Calculated properties

According to rev-vdW-DF2, the reaction Al(CH3CH(CH2)CH3)3* → Al(CH3CH(CH2)CH3)2* + CH3CH(CH2)CH3* on Al-terminated D023-ZrAl3(110) (remark: this method missed its lab check; no saddle, as the path falls straight to the products; a reactant or product has no intact minimum) has a barrier along the proposed path, relative to the gas-phase reactant of -1.52 eV. At the HSE06+D3(BJ) level, an O vacancy near the interface of amorphous SiO2 on single-layer MoS2 (5.5 Å into the amorphous SiO2 from interface 2, at a site bonded to 2 Si) (remark: one site in one model; one charge is only metastable; not converged with the cell's size; this method missed its lab check) shows a thermodynamic charge transition level ε(+2/0) relative to the valence band maximum of monolayer MoS2 of -0.89 eV, an E_CBM(monolayer MoS2) − ε(+2/0) of 3.01 eV, a (+2/0) charge transition level above the a-SiO2 VBM of 1.85 eV and an E_CBM(a-SiO2) − ε(+2/0) of 5.62 eV. At the CCSD(T)//ωB97X-D3(BJ) level, the gas-phase dissociative electron attachment e⁻ + Si(CH2tBu)F3 → SiF3 + CH2tBu⁻ (remark: not checked against measurements) shows a minimum energy thermochemically required for the reaction at 0 K of 4.10 eV. According to DD-PBE0 on HSE06 geometries, In on Si's site next to interstitial Co in diamond cubic Si (Fd-3m) (charge 0, spin 1, about C3v symmetry, nucleus: Si with 3 Si at 2.33 to 2.34 Å, 1 In at 2.59 Å and 1 Co at 2.80 Å, 2.8 Å from the atom with the most spin, mean of 3 alike) (remark: the isotropic part lacks core polarization) has a ²⁹Si a_iso of -19.5 MHz and an anisotropic ²⁹Si hyperfine constant b (A∥ = a + 2b) of -2.09 MHz. At the HSE06 on r²SCAN geometries level, tungsten interstitial in amorphous Si3N4 (charge 0, mean over cells' lowest sites) (remark: not checked against measurements; a learned potential made the glass; the guest binds to a flaw of the glass in some cells; the glass settled further in some cells) shows a solution energy relative to an isolated W atom of -4.50 eV. At the harmonic transition-state theory on optB88-vdW//rev-vdW-DF2 level, the reaction Si2H6* → 2 SiH3* on Si-terminated tetragonal WSi2(112) precovered with 9.6 CO per nm² (1.24 nm² cell) (remark: the same calculation in rev-vdW-DF2 missed its lab check on clean surfaces' barriers; the layer has a lower arrangement that the search missed; the saddle has no imaginary mode on a rigid slab; the surface itself rearranges; counts from the reactant's rearranged layer; the top may be too high, as its layer is in a higher form than the reactant's; the search may have missed a lower arrangement of the layer; may include a further rebuilding of the surface; the layer is metastable; DFT didn't follow the whole path) shows a log10 of the reactive sticking coefficient at 300 °C, neglecting site blocking by the layer of -15.1. According to HSE06 on r²SCAN geometries (VASP), interstitial Na at the intrinsic stacking fault on (111) in AlN (F-43m) (charge +1, relative to its lowest site in the bulk on the polar fault's lower-energy side) (remark: not checked against measurements; uncertain by about 0.02 eV from the potential step across the fault) has a relative energy of the site coordinated by 6 N and 3 Al atoms, 1.2 Å from the fault centre towards the cation-terminated face of -1.027 eV. According to r²SCAN+rVV10 on rescaled rev-vdW-DF2 geometries, subsurface Cl interstitial in Si-terminated C49-TiSi2(021) (axes a < c < b, 1.2 Cl atoms/nm², most stable site 2.37 to 4.73 Å deep) (remark: the same calculation in rev-vdW-DF2 missed its lab check on pure metals; the real surface would probably be partly covered by its own adatoms; metastable, as a structure with a displaced host atom lies over 1 eV lower) has an energy change on inserting one Cl atom into the solid from gaseous HCl with evolution of ½ H2 gas (negative if energy is released) of 6.75 eV and a ΔE vs. Cl(ads) of 8.22 eV. At the TASK level, a Ga-site vacancy close to the SiO2/GaN(1-100) interface (1.5 Å into the GaN from interface 2, at a site bonded to 4 N) (remark: one site in one model; the same calculation in HSE06 missed its lab check) shows a defect effective U parameter centered on charge state -1 of 0.48 eV. At the r²SCAN+rVV10 level, the band of the twist of NH2 bonded to Hf and Si (mixed with the N-N stretch of NH2 bonded to Hf and N; wag of NH2 bonded to Hf and N; the higher in wavenumber of 2 such; 2 modes per cell) at the reacting site after the step N-HfCl3* + N2H4 → N-HfCl2(NHNH2)* + HCl (earlier: HfCl4 binds at N-H and loses Cl as HCl) on β-Si3N4(0001) surface terminated with 6.0 NH2 and 6.0 NH per nm² (1.5 nm² cell) (remark: such values missed their lab check in r2SCAN+rVV10; the product may have lower forms) shows a harmonic wavenumber of the lowest mode in the band of 1032 cm⁻¹, a highest harmonic frequency in the band of 1043 cm⁻¹, a harmonic frequency ω seen with the IR field perpendicular to the surface plane of 1038 cm⁻¹ and a harmonic vibrational frequency (E ∥ surface) of 1032 cm⁻¹. According to r²SCAN+rVV10, RuO4 adsorbed on GaN(0001), with NH2 on three in four of the top Ga atoms and NH3 on the rest (coverage 0.95 per nm², intact) (remark: the gap nearly closes, so it's sensitive to the cell and method; the slab has an unscreened polarization field) has a surface deformation energy of 0.02 eV, an adsorbate distortion energy of 0.01 eV, an interaction energy of the strained adsorbate and surface in the distortion/interaction analysis of -0.50 eV, a ΔEc,nl on adsorption (nonlocal dispersion term) of -0.24 eV, a change in zero-point energy upon adsorption of 0.01 eV and a highest harmonic wavenumber of the adsorbate of 977 cm⁻¹. At the DFT-r2SCAN level, an Ar interstitial (Ar_i) in ordered Hf0.5Zr0.5O2 (#4) (an ordered alloy) (remark: the guest may have taken a host atom's site) shows a d_min(Ar–Hf), q = +2 of 2.44 Å. According to DFT-r2SCAN, SiGe (F-43m) at a substitutional Se doping level of 7.3×10²⁰ cm⁻³ (Si-site dopant fraction x = 3.12%) (ordered alloy, periodic array of neutral dopants, at the undoped r2SCAN lattice, site symmetry -43m, no spin-orbit coupling) (remark: not checked against measurements; its carriers are neither clearly free nor bound) has a theoretical average in-gap impurity band energy relative to the VBM of 0.72 eV, a theoretical E_min − E_VBM for the impurity band in the gap of 0.23 eV, a theoretical upper edge of the dopant-induced band in the gap with respect to the valence-band maximum of 0.90 eV, an in-gap impurity band filling of 93 %, a Se character of the in-gap impurity band of 12 % and a proportion of the impurity-induced gap states on the selenium atom's nearest neighbours of 43 %. At the rev-vdW-DF2 level, Al(N(CH3)2)3 adsorbed on Al/Sc-terminated Al3Sc(111) precovered with 10.3 Sc per nm² (2.03 nm² cell) (remark: the surface itself rearranges) shows a smallest bond length between Al of the adsorbate and Sc of the surface of 2.85 Å, a smallest bond length between C of the adsorbate and Sc of the surface of 2.80 Å, a smallest bond length between N of the adsorbate and Sc of the surface of 2.22 Å, a d_max(Al-N) within the adsorbate of 2.02 Å and a d_max(C-N) within the adsorbate of 1.48 Å. According to DFT-r2SCAN, one Y atom inserted into a silicon-rich a-SiN:H network containing 13% hydrogen (charge +1, mean over cells) (remark: the glass is a bond-switching model) has a total magnetic moment in the initial state of migration of 0.0 μ_B, a shortest interatomic distance to Y in the initial state of migration of 2.10 Å and a strain energy of the glass in the initial state of migration of 5.88 eV. According to DFT-r2SCAN, Mg diffusion via vacancies in Hf (#194) (on Hf's site, paired with a vacancy of Hf) has a local magnetic moment on Mg in the most stable configuration of 0 μ_B, a relaxation volume Ω_rel of the lowest-energy state of -9.0 Å³ and a minimum Mg-Hf distance in the ground state of 3.12 Å. According to r²SCAN with a full core hole, an O atom (neighbours Ga at 1.82 Å (which has 4 O), In at 2.25 Å (6 O), In at 2.31 Å (6 O), In at 2.39 Å (6 O); 2.19 Å from the defect) at an O vacancy (charge +2; the missing O was bonded to 2 In and 1 Ga; nearest metals In at 2.0 Å, In at 2.3 Å, Ga at 2.5 Å, In at 3.1 Å and In at 3.4 Å) in amorphous 2:1:1 indium-gallium-zinc oxide (1 eV broadening, energy scale calibrated to ZnO's measured peak) (remark: not checked against measurements; a learned potential made the glass; includes a lasting rearrangement of the glass) has an O K-edge σ_abs at peak 1 of 2 of 1.21 Mb and a σ_abs at O K-edge peak 2 of 2 of 0.87 Mb. At the optB88-vdW//rev-vdW-DF2 level, the reaction Ru(CH2CHCHCH2)(PhEt)* → Ru(PhEt)* + CH2CHCHCH2* on Ru(10-15) precovered with 1.2 PhEt per nm² (1.69 nm² cell, PhEt: ethylbenzene) (remark: the same calculation in rev-vdW-DF2 missed its lab check on clean surfaces' barriers; the barrier may be too high, as the path starts above the reactants' lowest state; the saddle has no imaginary mode on a rigid slab) shows a transition-state energy relative to the gas-phase reactant of -4.22 eV. At the G0W0@ωB97X-D3(BJ)//ωB97X-D3(BJ) level, gaseous Ni(MeCp)F (name: fluoro(methylcyclopentadienyl)nickel) (remark: not checked against measurements) shows a vertical ionization energy from occupied level 13 (counted from the HOMO, degenerate levels as one) of 13.1 eV, a vertical ionization energy from occupied level 14 (counted from the HOMO, degenerate levels as one) of 13.4 eV, a vertical ionization energy from occupied level 15 (counted from the HOMO, degenerate levels as one) of 13.4 eV, a vertical ionization energy from occupied level 16 (counted from the HOMO, degenerate levels as one) of 13.7 eV, a vertical ionization energy from occupied level 17 (counted from the HOMO, degenerate levels as one) of 13.7 eV and a vertical ionization energy from occupied level 18 (counted from the HOMO, degenerate levels as one) of 14.2 eV. According to r²SCAN-D4/SMD//B3LYP-D4, the aqueous cleavage of the Ge-Ge bond of Ge(OH)2F-GeH3 (a cluster model of germanium) by OH⁻ (3 further explicit waters, etchant at 1 mol/L, associative path) (remark: this method missed its lab check; the change with temperature is unreliable; ωB97M-V's barriers for Ge and SiGe are far above those from measured etch rates) has a log10 of the reaction rate per bond in 1/s from the Eyring equation at 80 °C with 1 M etchant of -0.2. At the HSE06 on r²SCAN geometries level, an O atom (bonded to 4 Zn; 2.81 Å from the defect) at an O vacancy with one H 3.2 Å away (charge -1; as H on metal; the missing O was bonded to 4 Zn; the metals nearest to the vacant site are Zn at 1.5 Å, Zn at 1.6 Å, Zn at 2.0 Å, Zn at 2.7 Å and Zn at 3.2 Å) in amorphous In-Zn oxide (In:Zn = 1:3) (remark: such values missed their lab check; a learned potential made the glass; it may ionize in a larger cell; metals trap two of the electrons, and in HSE06 such forms are almost never as stable as charge +1) shows a ¹⁷O quadrupole coupling constant (C_Q) of -1.00 MHz. According to DD-PBE0 on HSE06 geometries, B on Si's site next to interstitial F in zinc-blende SiGe (F-43m) (an ordered alloy, charge -1, spin 1/2, about C3v symmetry, nucleus: B with 1 F at 1.43 Å and 3 Ge at 2.14 Å, part of the defect, 3.63 Å from the atom with the most spin) (remark: this charge is never the stable one; probably depends on the cell's size) has an isotropic ¹¹B hyperfine coupling constant of 1.85 MHz, a ¹¹B anisotropic hyperfine constant b (A∥ = a + 2b) of 0.80 MHz, a nuclear quadrupole coupling constant of ¹¹B of 0.97 MHz and a Voronoi atomic spin population ρ of 0.007 electrons. At the PBE0-D3(BJ)//ωB97X-D3(BJ) level, the reactant complex of the gas-phase abstraction Rh(EtCp)(cod) + CH3 → Rh(cyclo[CH2CH2CHCHCH2CHCHCH])(EtCp) + CH4 (doublet; cod: 1,5-cyclooctadiene) (remark: not checked against measurements) shows a relative enthalpy ΔH at 298 K (isolated reactants taken as zero) of -2.8 kJ mol⁻¹. At the DD-r²SCAN level, a Fe-for-Y substitution (FeY) in cubic Y2O3 (#206) (in its lowest form at each charge) (remark: the supercell may bias an open shell's anisotropy; not checked against measurements) shows a lowest (most negative or least positive) strain derivative of the formation energy among defect orientations, (001) biaxial tension, charge state -1, Fermi level at the valence band maximum of 39 meV/%, a biaxial strain coefficient of the defect formation energy ((001) plane, tensile positive), highest value over all orientations, charge state -1, Fermi energy at the valence-band edge of 57 meV/%, a strain derivative of the defect formation energy for uniaxial stress along [110] (tensile strain positive), charge state -1, EF at the VBM, minimum over defect orientations of 1 meV/% and a formation energy change per unit tensile strain under [110] uniaxial stress, highest value over orientations, q = -1, EF at the valence band maximum of 34 meV/%.